{"compound": "orthorhombic La3ScO6 (0 1 0)", "space_group": "Amm2, orthorhombic", "system": "9.3 Å film", "method": "HSE12s+SOC", "E_vac − E_CBM [eV]": 1.64}
{"compound": "CdZn3Se2Te2", "space_group": "R3m", "system": "(11-20) surface, 4.2 Å film", "method": "r²SCAN+D4", "E_vac − E_CBM [eV]": 3.15}